Computed values

Calculations on the removal of one surface atom as CuI2(g) on bare Cu(111) following iodine adsorption, 13.7 × 10¹⁴ cm⁻² I added (0.66 nm² cell) with r2SCAN+rVV10 (remark: not checked against measurements; a rebuilt layer, which a real surface needn't reach; an upper bound; r2SCAN+rVV10's magnetism here may be an artefact) yield an energy of removal at the most favourable site found, using surface ligands where any are needed of 2.45 eV.
With HSE06 on r2SCAN+rVV10 geometries, we obtain for Ruddlesden-Popper Sr3Hf2O7 (stress-free) (remark: not checked against measurements) an energy relative to 2 perovskite SrHfO3 + 1 rock-salt SrO of 37.6 meV per formula unit.
Calculations on SnO2 (P42/mnm) with a substitutional hafnium concentration of 1.7×10²¹ cm⁻³ (6.25% of the tin positions) (periodic array of neutral dopants, at the undoped r2SCAN lattice, no spin-orbit coupling) with TASK on r2SCAN geometries (remark: not checked against measurements) yield a conduction band velocity normalized to the undoped band's at the level one electron per dopant would reach (corrected for the dopant array's band folding) of 0.97, a retained spectral weight (unfolded conduction band, at the level for 1 electron/dopant) of 94 %, a Hf contribution to the conduction band at the energy reached by filling it with one electron per dopant of 0.9 % and a site-projected conduction-band weight (replaced atom, before doping, at the level reached with one electron per dopant) of 3.3 %.
Calculations on O-decorated Σ3 (111)[1-10] STGB of BCC Mo (interstitial, 5.82 solute atoms per nm²) with r2SCAN + Landauer transport (remark: this method missed its lab check on pure metals' clean boundaries) yield a ΔRA relative to the clean boundary of 0.165 fΩ m², a Sharvin-corrected specific resistance of 0.949 fΩ m², an average reflection probability R of 53.5 % and a Landauer–Büttiker conductance per unit area of 0.5633 ×10¹⁵ S/m².